DFT results

Within rVV10, a bromine-for-tellurium substitution (Br<sub>Te</sub>) in yttrium indium telluride Y<sub>10</sub>In<sub>3</sub>Te<sub>3</sub> [P-62m, #189] (1 of 6 replaced) is found to have a density of states within about 0.4 eV of the Fermi level of 0.840 states/eV per atom.

Within r²SCAN, a neutral rhodium-site vacancy (V<sub>Rh</sub>) (9-fold site) in Hf-Rh-Sn compound HfRhSn [P-62c, #190] (supercell of 36 atoms) is found to have a density of states within about 0.4 eV of the Fermi level of 0.361 states/eV per atom.